Computed values

1. MgTiRuIr [F-43m], (111) biaxial strain, ε = +1%: PBEsol+DMFT max. long-lived d moment (PM state) 0.066 Bohr magnetons, largest instantaneous d-shell moment m_inst 1.544 Bohr magnetons, m*/m_band 1.098
2. Fe8Co3Ni [C2/m]: PBEsol+DMFT max. long-lived d moment (PM state) 2.006 Bohr magnetons, largest instantaneous d-shell moment m_inst 2.457 Bohr magnetons
3. ZrTi2C [Cmmm]: PBEsol+DMFT max. long-lived d moment (PM state) 0.146 Bohr magnetons, largest instantaneous d-shell moment m_inst 1.595 Bohr magnetons, m*/m_band 1.149
4. TaTiCrRu [P4mm]: PBEsol+DMFT max. long-lived d moment (PM state) 0.457 Bohr magnetons, largest instantaneous d-shell moment m_inst 1.993 Bohr magnetons, m*/m_band 1.326
5. CaRuP [P4/nmm]: PBEsol+DMFT max. long-lived d moment (PM state) 0.049 Bohr magnetons, largest instantaneous d-shell moment m_inst 1.412 Bohr magnetons, m*/m_band 1.051
6. Nb4CuIn [I422]: PBEsol+DMFT max. long-lived d moment (PM state) 0.131 Bohr magnetons, largest instantaneous d-shell moment m_inst 1.777 Bohr magnetons, m*/m_band 1.123
7. NiTa2S6 [P42/mnm]: PBEsol+DMFT max. long-lived d moment (PM state) 0.194 Bohr magnetons, largest instantaneous d-shell moment m_inst 0.968 Bohr magnetons, m*/m_band 1.186
8. Nb6MoSn [Pm-3]: PBEsol+DMFT max. long-lived d moment (PM state) 0.041 Bohr magnetons, largest instantaneous d-shell moment m_inst 1.792 Bohr magnetons, m*/m_band 1.107
9. HfNbN2 [P63/mmc], on the lattice of HfZrN2: PBEsol+DMFT max. long-lived d moment (PM state) 0.084 Bohr magnetons, largest instantaneous d-shell moment m_inst 1.590 Bohr magnetons, m*/m_band 1.048
10. RuPdAs [F-43m]: PBEsol+DMFT max. long-lived d moment (PM state) 0.129 Bohr magnetons, largest instantaneous d-shell moment m_inst 1.509 Bohr magnetons, m*/m_band 1.183
11. Ti3IrGa5 [P-62m]: PBEsol+DMFT max. long-lived d moment (PM state) 0.196 Bohr magnetons, largest instantaneous d-shell moment m_inst 1.629 Bohr magnetons, m*/m_band 1.199
12. WMoCSi [Pmm2]: PBEsol+DMFT max. long-lived d moment (PM state) 0.095 Bohr magnetons, largest instantaneous d-shell moment m_inst 1.724 Bohr magnetons, m*/m_band 1.060